First-principles data

| compound | system | method | remark | segregation energy at the most favourable site relative to the corresponding bulk CoSi2 site, negative if bound [eV] |
|---|---|---|---|---|
| S substituting for Co at the Σ3 (112)[1-10] symmetric tilt grain boundary in fluorite CoSi2 | areal solute density 0.96 atoms/nm² | r²SCAN | not checked against measurements | -0.54 |